First-principles data

coesite (SiO2), +1% biaxial strain parallel to (100) by HSE06 → calculated band gap 7.5 eV; vs measured: unstrained SiO2 (quartz, P3121): band gap 9.0 eV (approximate)